First-principles data

P-4m2 AlInP2(100) [zincblende (110)] on I-42d ZnGeAs2(110) by r2SCAN+rVV10 with HSE06 band edges (remark: not checked against measurements) → valence offset (film less substrate) -0.78 eV, conduction offset (film less substrate) 0.38 eV
P4/nmm LaCuOS(001) on R-3 ZnPtF6(11-20) by r2SCAN+rVV10 with HSE06 band edges → valence offset (film less substrate) 2.75 eV, conduction offset (film less substrate) 1.34 eV
R-3m AgInO2(01-12) on P4/nmm LaSF(001) by r2SCAN+rVV10 with HSE06 band edges → valence offset (film less substrate) 0.43 eV, conduction offset (film less substrate) -0.31 eV
Pnnm OsSb2(101) on F-43m BeS(100) by r2SCAN+rVV10 with HSE06 band edges → valence offset (film less substrate) 1.68 eV, conduction offset (film less substrate) -1.51 eV
P3121 Te(10-10) on P-3m1 HfS2(0001) by r2SCAN+rVV10 with HSE06 band edges → valence offset (film less substrate) 1.79 eV, conduction offset (film less substrate) 0.36 eV
SrH2(001)/BaTiSi3O9(0001) junction by r2SCAN+rVV10 with HSE06 band edges → valence offset (film less substrate) 2.16 eV, conduction offset (film less substrate) 1.30 eV
SrMg2As2(10-11)/Ag2ZnSnS4(103) junction by r2SCAN+rVV10 with HSE06 band edges → valence offset (film less substrate) 0.64 eV, conduction offset (film less substrate) 1.17 eV
P63mc CdSe(10-10) on Cmcm Al2TiO5(011) by r2SCAN+rVV10 with HSE06 band edges → valence offset (film less substrate) 1.96 eV, conduction offset (film less substrate) -1.30 eV
I4/mcm CsN3(112) on P-3m1 Er2O2Se(01-11) by r2SCAN+rVV10 with HSE06 band edges (remark: 4f levels left out) → valence offset (film less substrate) -1.96 eV, conduction offset (film less substrate) 0.47 eV
BaO2H2(001)/YF3(101) junction by r2SCAN+rVV10 with HSE06 band edges → valence offset (film less substrate) 4.64 eV, conduction offset (film less substrate) 0.81 eV
InGaSb2(112) [zincblende (110)]/CdSnAs2(110) junction, fit 2 by r2SCAN+rVV10 with dielectric-dependent hybrid r2SCAN band edges (remark: not checked against measurements) → valence offset (film less substrate) 0.62 eV, conduction offset (film less substrate) 0.49 eV
HgCdTe2(112) [zincblende (110)]/ZnSnSb2(110) junction, fit 4 by r2SCAN+rVV10 with HSE06 band edges (remark: not checked against measurements) → valence offset (film less substrate) -0.44 eV, conduction offset (film less substrate) -0.37 eV